{"compound": "metathesis reaction PtCl2(CO)2 + Ga(CH3)3 → Pt(CH3)Cl(CO)2 + Ga(CH3)2Cl in the gas phase", "method": "CCSD(T)//ωB97X-D3(BJ)", "remark": "not checked against measurements", "Δ_rH(298 K) [kJ mol⁻¹]": -88.4}
{"compound": "the gas-phase oxidative addition Pt(PF3)3 + CH4 → PtH(CH3)(PF3)3", "method": "PBE0-D3(BJ)//ωB97X-D3(BJ)", "remark": "the same calculation in ωB97M-V missed its lab check on transition metals' reaction enthalpies; the path may end in a higher isomer of the product", "Δ_rH(298 K) [kJ mol⁻¹]": 68.2}
{"compound": "gas-phase protolysis Nb((CH3)3CN)(N(CH3)2)3 + N2H4 → Nb((CH3)3CN)(N(CH3)2)2(NH2NH) + HN(CH3)2", "method": "PW6B95-D3(BJ)//ωB97X-D3(BJ)", "remark": "the same calculation in ωB97M-V missed its lab check on transition metals' reaction enthalpies", "Δ_rH(298 K) [kJ mol⁻¹]": -22.4}
{"compound": "the gas-phase ligand exchange SiH(N(CH3)2)3 + AlCl3 → SiHCl(N(CH3)2)2 + Al(N(CH3)2)Cl2", "method": "r2SCAN-D4//ωB97X-D3(BJ)", "remark": "not checked against measurements", "Δ_rH(298 K) [kJ mol⁻¹]": 7.6}